Calculated properties

* Al3CuSi2Zr3 in #189: LDA (remark: doubtful: it includes the strain energy of another functional's geometry) formation enthalpy -0.68 eV/atom
* KNaPdAs2 in Cmcm: WC (remark: doubtful: it includes the strain energy of another functional's geometry) formation enthalpy -0.48 eV/atom
* In2Mg6N in #225: vdW-DF3-opt1 (remark: doubtful: it includes the strain energy of another functional's geometry) formation enthalpy -0.32 eV/atom
* BaFeSi3 in I4mm: GGA-PBEsol formation enthalpy -0.28 eV/atom
* NaGeSb in P63mc: MS-PBEl (remark: doubtful: it includes the strain energy of another functional's geometry) formation enthalpy -0.19 eV/atom
* Fe8Mn in #139: MACE-MPA-0 (machine-learned potential) formation enthalpy 0.04 eV/atom
* HfPdSi in #11: mBEEF (remark: doubtful: it includes the strain energy of another functional's geometry) formation enthalpy -0.98 eV/atom
* strontium dialuminate in #15: SevenNet-0+D3(BJ) (machine-learned potential) formation enthalpy -3.13 eV/atom
* Hg3STe2 in #5: SCAN (remark: doubtful: it includes the strain energy of another functional's geometry) formation enthalpy -0.15 eV/atom
* Ba3La2O9Y2 in #146: SevenNet-l3i5 (machine-learned potential) formation enthalpy -3.12 eV/atom
* Fe2Ge2Th in #139: r2SCAN-L (remark: doubtful: it includes the strain energy of another functional's geometry) formation enthalpy -0.41 eV/atom
* Cd2LaMg4Y in #123: vdW-DF-cx (remark: doubtful: it includes the strain energy of another functional's geometry) formation enthalpy -0.15 eV/atom
* GeMg4O8Sn in #216: RPA@r2SCAN formation enthalpy -2.60 eV/atom
* CoO6ReSr2 in #14: GGA-PBEsol (remark: not the ground state) formation enthalpy -2.15 eV/atom
* STe5 in #1: rVV10 formation enthalpy 0.00 eV/atom
* InAlSe2 in P-1: LDA (remark: doubtful: it includes the strain energy of another functional's geometry) formation enthalpy -0.62 eV/atom